PbSiOSe2 (space group P2_12_12_1, No. 19) by r2SCAN meta-GGA → ΔH_f -1.29 eV/atom
AlHgAg2Sc4 (space group R-3m, No. 166) by r2SCAN+SOC → ΔH_f -0.43 eV/atom
pyrophyllite dehydroxylate (Al2Si4O11) by DFT-LDA (remark: doubtful: it includes the strain energy of another functional's geometry) → ΔH_f -3.29 eV/atom
CaB2S4 (space group Cccm, No. 66) by r2SCAN meta-GGA → ΔH_f -1.07 eV/atom
B2Al3AsSb4 (space group Cm) by DFT (PBEsol) → ΔH_f 0.18 eV/atom
RhPt6Co4Fe (space group Pmm2, No. 25) by HSE06 hybrid DFT (remark: doubtful) → ΔH_f -0.45 eV/atom
ordered MgPt2Al0.5Ga1.5 (space group Fmm2, No. 42) by DFT (PBEsol) → ΔH_f -0.72 eV/atom
SnC (space group P6_3/mmc, No. 194) by rev-vdW-DF2 → ΔH_f 1.27 eV/atom
AgFeBr2I2 (space group C2) by HSE06 hybrid DFT → ΔH_f -0.67 eV/atom
La6AsP4Bi (space group C2/m, No. 12) by r2SCAN meta-GGA → ΔH_f -1.72 eV/atom
CaPbTl2Se2Br2 (space group R3m) by rev-vdW-DF2 → ΔH_f -1.14 eV/atom
Mn6BGe2 (space group P-62m, No. 189) by TM (remark: doubtful: it includes the strain energy of another functional's geometry) → ΔH_f -0.20 eV/atom